Within a dielectric-dependent hybrid + spin-orbit coupling, the Ba0.5Pb0.5TiO3/KTa0.25Nb0.75O3 heterojunction on Ba0.5Pb0.5Zr0.5Ge0.5O3(001) (remark: this method failed a lab check: barrier for electrons) is found to have an E_c(KTa0.25Nb0.75O3) - E_c(Ba0.5Pb0.5TiO3) of -0.333 eV.
Within r2SCAN+rVV10 with HSE06 band edges, I41/a BaMoO4(001) on Fd-3m Si(100) is found to have an E_v(BaMoO4) - E_v(Si) of -4.45 eV and an E_c(BaMoO4) - E_c(Si) of -0.0402 eV.
Within r2SCAN+rVV10, ScRh3(100) on a CuScO2(11-20) substrate (remark: this method failed a lab check: work of separation) is found to have an ideal work of separation of 2.04 J m⁻².
Within r2SCAN with HSE06 band edges, Rh2Ge/Ge(110) is found to have an electron Schottky barrier of 0.421 eV and a hole Schottky barrier of 0.232 eV.
a (10-10)-oriented ordered Cd0.2Zn0.8S surface (space group P3m1, no. 156) was studied in r²SCAN, where its surface formation energy equals 0.45 J m⁻².
Within r2SCAN+rVV10, Bi(0001) bonded to La2SiO5(100) is found to have a metal–substrate distance of 2.82 angstrom.
P63/mmc MnSb(10-10) on Ia-3 La2O3(110) was studied in r2SCAN+rVV10 with HSE06 band edges (remark: this method failed a lab check: a barrier's change between two metals on one substrate), where its electron Schottky barrier equals 1.68 eV and its hole Schottky barrier equals 3.23 eV.
Within r2SCAN+rVV10 with HSE06 band edges, Pnma SrRuO3(010) on Cm InGa3N4(010) [wurtzite (11-20)] (remark: this method failed a lab check: a barrier's change between two metals on one substrate) is found to have an electron Schottky barrier of 0.822 eV and a hole Schottky barrier of 1.37 eV.
CrN(100)/PtGeSe(010) was studied in r2SCAN+rVV10 with HSE06 band edges, where its E_v(CrN) - E_v(PtGeSe) equals -0.235 eV and its E_c(CrN) - E_c(PtGeSe) equals 0.486 eV.
Pd(110) on a cubic LaAlO3(110) substrate was studied in r2SCAN+rVV10 (remark: this method failed a lab check: work of separation), where its ideal work of separation equals 1.58 J m⁻².
Within r2SCAN+rVV10, Ac(111) on a Ti(0001) substrate is found to have an ideal work of separation of 2.57 J m⁻², a closest atomic contact across the interface of 3.09 angstrom and a work function of Ac minus that of Ti of -1.54 eV.
Hf3O8Si (space group P-43m, no. 215) was studied in r²SCAN, where its volume per atom equals 10.4 Å³ per atom.
Within r2SCAN+rVV10 with HSE06 band edges, TiSi(110)/BaO(100) (remark: this method failed a lab check: a barrier's change between two metals on one substrate) is found to have an electron Schottky barrier of 0.229 eV and a hole Schottky barrier of 3.00 eV.
Sb(0001) on a Rb2P3(111) substrate was studied in r2SCAN+rVV10 (remark: this method failed a lab check: work of separation), where its ideal work of separation equals 0.295 J m⁻².
Within HSE06 with r2SCAN's spin-orbit shift, 1L-PtSeS/1L-Mo0.5W0.5Te2 is found to have a calculated bandgap of Mo0.5W0.5Te2 of 1.29 eV and a calculated bandgap of PtSeS of 2.11 eV.
Mg2Ge(110) on a Ba3P4(100) substrate, fit 2 was studied in r2SCAN+rVV10, where its closest atomic contact across the interface equals 2.45 angstrom.
Within r2SCAN+rVV10, In(110) on a Ti5Te4(110) substrate is found to have an ideal work of separation of 0.656 J m⁻², a closest atomic contact across the interface of 2.97 angstrom and a work function of In minus that of Ti5Te4 of 0.225 eV.
the In0.375Ga0.625As0.1875Sb0.8125/In0.375Al0.625As0.25Sb0.75 heterojunction on In0.25Al0.75Sb(001) was studied in HSE06 + spin-orbit coupling, where its E_c(In0.375Al0.625As0.25Sb0.75) - E_c(In0.375Ga0.625As0.1875Sb0.8125) equals 0.619 eV, its E_v(In0.375Ga0.625As0.1875Sb0.8125) - E_v(In0.375Al0.625As0.25Sb0.75) equals 0.281 eV, its calculated bandgap of In0.375Ga0.625As0.1875Sb0.8125 equals 0.125 eV and its calculated bandgap of In0.375Al0.625As0.25Sb0.75 equals 1.03 eV.
Within r²SCAN, Ti3Ta on amorphous Al2O3 (remark: a learned potential made the glass; this method failed a lab check: effective work function on HfO₂) is found to have an effective workfunction Φ_eff of 3.72 eV.
Within r2SCAN+rVV10 with HSE06 band edges, Au(110)/Cu2SiS3(010) (remark: this method failed a lab check: a barrier's change between two metals on one substrate) is found to have an electron Schottky barrier of 1.55 eV and a hole Schottky barrier of 0.960 eV.
Within r2SCAN+rVV10 with HSE06 band edges, Rb2Se(111)/Ca3BN3(110) is found to have an E_v(Rb2Se) - E_v(Ca3BN3) of -1.99 eV and an E_c(Rb2Se) - E_c(Ca3BN3) of -0.649 eV.
R-3c LaCuO3(01-12) on P63mc ZnO(11-20) was studied in r2SCAN+rVV10, where its closest atomic contact across the interface equals 1.96 angstrom and its dipole potential step across the interface equals -2.10 eV.
Within r2SCAN+rVV10, Th(100) on a TaC(100) substrate is found to have an ideal work of separation of 2.66 J m⁻², a closest atomic contact across the interface of 2.61 angstrom and a work function of Th minus that of TaC of 0.00212 eV.
Within r2SCAN+rVV10, the (111) surface of CaBi2 (space group Cmcm) (remark: perhaps lowered by a distortion) is found to have a surface formation energy of 0.63 J m⁻².